Zn4Sn2SiGeN8 (space group P1), biaxial ε∥ = -2%, (001) plane; PW91; harmonic average of the effective mass of holes over crystal directions: 0.470 m_0
Sr2MnVO6 (space group Fm-3m); PBEsol (remark: doubtful); crystal density: 5.745 g/cm³; average distance from each atom to its closest neighbor: 2.052 Å; length of lattice vector a: 7.583 Å; average of the 6 shortest interatomic distances from the Mn site: 1.895 Å
ScGaAl2N4 (space group P3m1); GW (G0W0 from PBEsol); calculated band-gap energy: 4.43 eV
Hf2Nb2TiC5 (space group R3m); PBEsol; calculated band-gap energy: 0.00 eV
ScAlN2 (space group R-3m), +1% strain applied along the [11-20] axis; optB88-vdW; harmonic average of the effective mass of holes over crystal directions: 0.493 m_0; energy difference ΔE with respect to the unstrained lattice: 1.136 meV per atom; uniaxial stress (tension positive): 3.583 GPa
PtSSe (space group P-6m2); PBE+D3(BJ); cell volume per atom: 18.7 Å3/atom
Sb2SeTe2, ultrathin sheet; LDA; average electron effective mass: 0.10 m_0
Cu2CdZnO4 (space group Pm); MACE-MPA-0 (machine-learned potential); Hill shear modulus: 18.54 GPa; Young's modulus (Voigt–Reuss–Hill average): 52.61 GPa
LuTaO4 (space group Cmmm); LAK; calculated minimum direct energy gap: 3.249 eV
AlCu2InO4 (space group P-3m1), biaxial ε∥ = -0.8%, (0001) plane; MACE-MPA-0+D3(BJ) (machine-learned potential); lowest zone-center optical phonon frequency (negative if imaginary): 46.02 1/cm
WNb2ReS8 (space group Pmm2); LDA (remark: doubtful: it includes the strain energy of another functional's geometry); E_f: -1.12 eV/atom
corundum-type In2O3 (space group R-3c), -2.4% biaxial strain in the (0001) plane; PBE+D3; average electron effective mass: 0.17 m_0 [expt.: unstrained In2O3 (cubic, Ia-3): electron mass 0.3 m_e]
ZrSnSe4 (space group C2/m), +2% uniaxial strain along [001], other dimensions held; LDA; mean density of states in a window of roughly ±0.2 eV centred on EF: 0.298 states/eV per atom; energy difference ΔE with respect to the unstrained lattice: 2.757 meV per atom; uniaxial stress (tension positive): 1.719 GPa
ZnAl2CGe (space group P3m1), 4 GPa; PBE (remark: doubtful); cell volume per atom: 15.6 Å3/atom
InBP2 (space group P-4m2); WC; mean density of states in a window of roughly ±0.2 eV centred on EF: 0.067 states/eV per atom
Ag2ZnSnS4 (space group I-42m); PBEsol; E_f: -0.39 eV/atom
B2NAs (space group P-6m2); rev-vdW-DF2 (remark: doubtful); E_f: 0.62 eV/atom
LaTaCoAu (space group Amm2); LAK; mean density of states in a window of roughly ±0.2 eV centred on EF: 0.763 states/eV per atom; average electron speed at the Fermi level: 3.316 10⁵ m/s
TaTi3Si2Ge2 (space group Pmmm); PET-MAD-S 1.6 (machine-learned potential); cell volume per atom: 15.4 Å3/atom
MgSnBi2 (space group R3m); HSE06; calculated band-gap energy: 0.00 eV
alpha′-CoFe; PBE (remark: doubtful); mean density of states in a window of roughly ±0.2 eV centred on EF: 0.724 states/eV per atom; average electron speed at the Fermi level: 3.819 10⁵ m/s
Sc3AlN4 (space group Pmmm); PBEsol; cell volume per atom: 10.5 Å3/atom
In4GaAlSb6 (space group Cm); LDA; cell volume per atom: 32.1 Å3/atom
BaRh2Ge2 (space group I4/mmm); PBEsol; crystal density: 7.942 g/cm³; average distance from each atom to its closest neighbor: 2.624 Å; length of lattice vector a: 4.172 Å; unit-cell parameter c: 11.73 Å; average of the 16 shortest interatomic distances from the Ba site: 3.498 Å
Ta3Zr2C3Si2 (space group R3m); PBE; mean density of states in a window of roughly ±0.2 eV centred on EF: 0.508 states/eV per atom
ScAl3O6 (space group R-3); PBEsol; cell volume per atom: 10.1 Å3/atom
PtZrTiS6, ultrathin sheet, both in-plane lattice constants changed by +1.5%; WC; calculated band-gap energy: 0.98 eV
orthorhombic NiGe (space group Pnma), applied [100]–[010] shear of +2.25%; PBEsol; average distance from each atom to its closest neighbor: 2.324 Å; minimum first-shell coordination distance d_min of Ni: 2.324 Å; distance from Ni to its farthest first-shell neighbor: 2.770 Å
Al3PAsSb (space group P3m1); LDA; lowest zone-center optical phonon frequency (negative if imaginary): 53.32 1/cm
K6MnO4 (space group P63mc), spins ferromagnetic; r2SCAN; E_f: -1.38 eV/atom
Co3Pt2Ni3 (space group Pm), +4.5% strain applied along the [010] axis; PBEsol; total magnetic moment per atom: 0.97 μ_B/atom
LuNi4P2 (space group P42/mnm), +1.5% biaxial strain in the (100) plane, other dimensions held; r2SCAN; mean density of states in a window of roughly ±0.4 eV centred on EF: 0.685 states/eV per atom; energy difference ΔE with respect to the unstrained lattice: 7.159 meV per atom; average in-plane stress (tensile positive): 5.968 GPa